reaction MoCp(CO)(NO)* → MoCp(CO)* + NO* on Mo(321) by rev-vdW-DF2 (remark: the barrier may be far too high, as the path may not begin at the reactant's lowest pose) => d_TS(Mo-N), breaking bond 2.71 Å, ν_imag of the transition state (magnitude, slab frozen) 108 cm-1, q_ads(TS), net Bader charge -2.07 e, zero-point energy contribution to the forward activation barrier -0.02 eV
Zn* on Ru(0001) with 11.8 pre-adsorbed O* per nm², supercell area of 1.02 nm² by r²SCAN+rVV10//rev-vdW-DF2 (remark: the same calculation in rev-vdW-DF2 missed its lab check on clean surfaces) => surface binding energy of the adsorbate, E_b (negative if bound) -1.07 eV, weakening of adsorption relative to the clean surface (positive if weaker) 1.00 eV
amorphous multicomponent oxide with In, Ga and Zn cations in a mole ratio of 1:2:1, Ga atom (bonded to 4 O; 3.76 Å from the defect) at an O vacancy holding one H (charge -1; as H on metal; the missing O was bonded to 3 Ga; nearest metals In at 1.6 Å, Zn at 1.7 Å, In at 2.6 Å, Ga at 2.7 Å and Zn at 3.9 Å) by HSE06 on r²SCAN geometries (remark: such values missed their lab check; a learned potential made the glass; metals trap two of the electrons, and in HSE06 such forms are almost never as stable as charge +1; the sign means little, as η is near 1) => ⁷¹Ga quadrupole coupling C_Q (eQV_zz/h) 18.1 MHz
amorphous InGaZnO4 of low density (5.24 g/cm³), O atom (bonded to 1 In and 2 Ga; to 1 In, 2 Ga and 1 Zn without the defect; 3.29 Å from the defect) at an O vacancy holding one H (charge +1; as H on metal; the missing O was bonded to 1 In, 1 Ga and 1 Zn; nearest metals In at 2.1 Å, Zn at 2.4 Å, Ga at 3.3 Å, In at 3.5 Å and Zn at 3.7 Å) by HSE06 on r²SCAN geometries (remark: such values missed their lab check; a learned potential made the glass; includes a lasting rearrangement of the glass) => oxygen-17 quadrupolar coupling C_Q 4.28 MHz